According to HSE06 hybrid DFT, GaAlNAs (space group Pmn21) has a formation enthalpy of -0.59 eV atom⁻¹.